a-InGaZnO (In:Ga:Zn = 1:3:6), O atom (bonded to 2 Ga and 2 Zn; 3.79 Å from the defect) at an O vacancy holding one H (charge -1; as H on metal; the missing O was bonded to 1 In, 1 Ga and 2 Zn; nearest metals Zn at 1.6 Å, Zn at 1.8 Å, Ga at 2.2 Å, In at 2.3 Å and Zn at 2.6 Å)
functional: LAK on r2SCAN geometries
remark: such values missed their lab check; a learned potential made the glass; it may ionize in a larger cell; metals trap two of the electrons, and in HSE06 such forms are almost never as stable as charge +1
¹⁷O NMR quadrupolar coupling parameter C_Q: 4.16 MHz

sapphire (alumina), Ta interstitial, net spin 0 μB at charge +3 and 1 μB at charge +2, in a metastable form at charge +2
functional: HISS
remark: one charge is never the lowest (negative U); it has rearranged away from the named sites; such barriers missed their lab check, and real ones can be far lower
non-radiative electron-capture barrier by Marcus theory, starting from charge state +3: 1.04 eV

β-Si$_{3}$N$_{4}$(0001) (NH$_{2}$: 6.0 nm⁻², NH: 6.0 nm⁻²), band of the C-H stretch of CH2 bonded to C and N (mixed with the C-H stretch of CH3 bonded to N; the lower in wavenumber of 2 such; 4 modes per cell) at the reacting site after the step N-H* + Hf(NEtMe)4 → N-Hf(NEtMe)3* + HNEtMe, 1.5 nm² cell
functional: PBEsol
remark: not checked against measurements; the product may have lower forms
infrared band strength per cell for out-of-plane polarisation: 22 km/mol

prereaction complex for the ligand exchange AlF$_{3}$(g) + GeH$_{4}$(g) → AlHF$_{2}$(g) + GeH$_{3}$F(g), singlet
functional: ωB97M-V//ωB97X-D3(BJ)
remark: not checked against measurements
enthalpy at 298 K with respect to the infinitely separated reactants: -32.5 kJ/mol

wurtzite aluminum nitride, substitutional Zr on the Al site neighboring substitutional Zr on the Al site, charge -1, spin 1/2, about Cs symmetry, nucleus: Zr with 5 N at 2.11 to 2.62 Å, part of the defect and with the most spin
functional: DD-PBE0 on HSE06 geometries
remark: hardly checked against measurements for such a metal; the orbital term is left out, and may be large; the isotropic part lacks core polarization
⁹¹Zr anisotropic hyperfine coupling constant b (A∥ = a + 2b): 8.95 MHz

the aqueous oxidation of the Si-Si bond of SiF3-SiH2CH3 (a cluster model of carbon-doped silicon) by HO2⁻, 3 further explicit waters, etchant at 1 mol/L, multistep oxidation
functional: PBE0-D3(BJ)/SMD//B3LYP-D4
remark: this method missed its lab check; another path, with a much lower barrier, may be taken instead
effective activation Gibbs energy at 25 °C (maximum rise above the lowest preceding minimum, reactants included): 24.7 kJ/mol
lg(k/s⁻¹) per bond from Eyring theory at 25 °C and c(etchant) = 1 mol/L: 8.5

single Co atom adsorbed on Au(111) at a biaxial strain of −1.5%
functional: transition-state theory on r2SCAN+rVV10
remark: not checked against measurements; only a scale, as the barrier is under 3 kT
adatom hop rate per path along the easy diffusion direction at 100 °C: 1.5e+11 s⁻¹
adatom hop rate per path along the easy diffusion direction at 250 °C: 3.5e+11 s⁻¹
adatom hop rate per path along the easy diffusion direction at 400 °C: 5.5e+11 s⁻¹

titanium dioxide in P4$_{2}$/mnm, rutile-type structure, in shear on (001) along [010], other stresses relaxed
functional: r2SCAN
remark: this method missed its lab check; in r2SCAN an instability sets in before the peak
theoretical shear strength at the first true-stress peak: 34.9 GPa
normalized ideal shear strength τ$_{max}$/G: 0.272

rutile GeO2 in P42/mnm, As on Ge's site next to As on Ge's site, charge 0
functional: r2SCAN
remark: such values missed their lab check
initial-state Ge 2p core-level binding-energy shift relative to the perfect crystal (single atom 4.4 Å from the defect center, lower value of the 2 inequivalent sites at that distance): -0.18 eV
initial-state Ge 2p core-level binding energy shift relative to the pristine crystal for an atom 4.4 Å from the defect center (higher value of 2 inequivalent site types at that distance): 0.13 eV

zinc-blende GaP in F-43m, P on Ga's site, charge -1, spin 1/2, about C3v symmetry, nucleus: P with 3 Ga at 2.32 Å, 3.2 Å from the atom with the most spin
functional: PBEsol on HSE06 geometries
net spin within the atom's Voronoi cell: 0.029 electrons

interstitial F in amorphous Ga-Zn oxide (Ga:Zn = 5:1), at a site where it rests at charge -1 as a fluoride ion, with F bonded to Ga at 1.94 Å, Ga at 1.95 Å, Fermi level at the conduction band minimum, against ½F2
functional: HSE06
remark: a learned potential made the glass; not checked against measurements; one site in one model
formation energy of the defect in the -1 charge state: -3.47 eV

bixbyite indium oxide in Ia$\bar{3}$, substitutional Mg on the In site neighboring substitutional Sn on the In site, charge 0, on the In site with 6 O at 2.13 to 2.23 Å and the In site with 6 O at 2.18 Å, atom: Mg with 6 O at 2.07 to 2.30 Å, part of the defect
functional: r2SCAN ΔSCF
remark: such values missed their lab check, which had only other elements; the frozen core may make Mg's shifts 10 to 20% too large
Mg 2p binding energy minus that of magnesium substituting for indium in charge state -1: 0.50 eV
initial-state contribution to the Mg 2p core-level shift relative to substitutional Mg on the In site in charge state -1: 0.49 eV
final-state relaxation contribution to the Mg 2p BE shift (reference: Mg on the In sublattice at charge -1): 0.01 eV